Pt4GeSi (space group P4/mmm, no. 123) was studied in r2SCAN+SOC, where its volume per atom equals 16.0 Å³/atom.
TiMoAuAl (space group Pmmm, no. 47) was studied in DFT-PBEsol, where its formation energy from the elements equals -0.40 eV atom⁻¹.
Within DFT-HSE06, Rb2SBr4 (space group I4/mmm, no. 139) is found to have a CBM effective mass of 0.70 mₑ.
Within PET-OMat-S (machine-learned potential), AuGaTe2 (space group I-42d) is found to have a volume per atom of 31.3 Å³/atom.
Within DFT-PBEsol, SrGaP (space group P4/nmm, no. 129) is found to have a DOS near EF (about ±0.2 eV) of 0.227 states/eV per atom.
Cr5Al (space group P4/mmm, no. 123) was studied in LAK (remark: doubtful), where its DOS near EF (about ±0.2 eV) equals 0.139 states/eV per atom, its spin polarization P close to the Fermi level equals -53.87 % and its largest single-site spin moment (m_max) equals 2.867 μ_B.
Within DFT-HSE06, Cs2TeCl2Br4 (space group I4/mmm) (on the lattice of Rb2TeCl2Br4) is found to have a calculated lowest direct bandgap of 3.107 eV.
Mo2P3 (space group P-6m2, no. 187) was studied in DFT (LDA), where its DOS near EF (about ±0.2 eV) equals 0.218 states/eV per atom.
Ba4O3 (space group P-43m, no. 215) ((111) biaxial strain, ε∥ = +3.6%, ε⊥ = 0) was studied in MACE-MPA-0 (machine-learned potential), where its strain energy equals 12.37 meV per atom and its average of the two in-plane principal stresses (tension taken as positive) equals 1.552 GPa.
BaCu3In (space group I4mm, no. 107) was studied in DFT-r2SCAN, where its lowest ω_opt(Γ) (< 0 if imaginary) equals -26.14 cm^-1.
Within HSE06+D3, HfPtS4 (space group P-3m1, no. 164) (biaxial ε∥ = +1%, (0001) plane) is found to have a volume per atom of 20.9 Å³/atom.
Within DFT-HSE06, Ag2Pb2BrCl5 (space group Cm, no. 8) is found to have a volume per atom of 34.1 Å³/atom.
Within WC, InGa2B2Sb5 (space group R3m, no. 160) is found to have a DOS near EF (about ±0.2 eV) of 0.087 states/eV per atom.
ScBi3Se6 (space group R3m, no. 160) was studied in r2SCAN0, where its calculated energy gap equals 1.97 eV.
Within DFT-PBEsol, Cr5Ta (space group P6/mmm, no. 191) is found to have a formation energy from the elements of 0.25 eV atom⁻¹.
Within r2SCAN+SOC, IrAg7 (space group Fm-3m) (-1.5% biaxial strain in the (001) plane) is found to have a DOS near EF (about ±0.2 eV) of 0.395 states/eV per atom, a strain energy of 2.630 meV per atom and an average of the two in-plane principal stresses (tension taken as positive) of -1.728 GPa.
Within DFT-HSE06, NaAg3ZrSe4 (space group P-43m) (+2% biaxial strain in the (111) plane) is found to have a calculated lowest direct bandgap of 2.623 eV.
Within PET-OMat-S (machine-learned potential), Ag3TaSSe3 (space group R3m, no. 160) is found to have a bulk modulus B0 of 21 GPa.
LaYLuF3Br6 (space group Cm, no. 8) was studied in r2SCAN+D3(BJ), where its CBM effective mass equals 0.98 mₑ.
NbSi5C6 (space group P3m1, no. 156) was studied in PET-MAD-S 1.6 (machine-learned potential), where its formation energy from the elements equals -0.22 eV atom⁻¹.
Within DFT-HSE06, germanium disulphide (space group I-42d, no. 122) (biaxial ε∥ = +1.5%, (001) plane) is found to have a (001) out-of-plane strain of -1.508 %.
Within DFT (LDA), Bi2S2Te (space group C2/m, no. 12) is found to have a volume per atom of 27.1 Å³/atom.
CV2 (space group P-3m1, no. 164) was studied in MACE-MPA-0 (machine-learned potential), where its lowest ω_opt(Γ) (< 0 if imaginary) equals 193.9 cm^-1.
SrCuO2 (space group Cmcm) was studied in mTASK, where its DOS near EF (about ±0.2 eV) equals 0.157 states/eV per atom.